We ran HSE06 on Ca<sub>2</sub>Cu<sub>3</sub>Y (space group P4/mmm) (remark: doubtful: it includes the strain energy of another functional's geometry) and found that its E<sub>form</sub> is -0.09 eV/atom.